Within r2SCAN+rVV10, β-Li₃TaO₄ is found to have a formation enthalpy of -2.7 eV/atom.
Within r2SCAN+rVV10, Na2GaAlSi2 (P-6m2) is found to have an atomic volume of 23 Å³ per atom.
Y₂SnTe (#166) was studied in r2SCAN meta-GGA, where its atomic volume equals 30 Å³ per atom.
KSrCu (#164) was studied in r2SCAN meta-GGA, where its r2SCAN electron-phonon resistivity at 300 K in the lowest-resistivity direction equals 6.81 micro-ohm cm, its ratio of the largest to the smallest principal resistivity calculated with r2SCAN equals 1.3, its phonon-limited resistivity at 77 K from the Ziman formula (r2SCAN) equals 1.49 micro-ohm cm, its r2SCAN phonon-limited TCR at 300 K equals 0.346 % per K, its Drude momentum relaxation time at T = 300 K calculated with r²SCAN equals 41.5 fs and its r2SCAN plasma frequency equals 4.00 eV.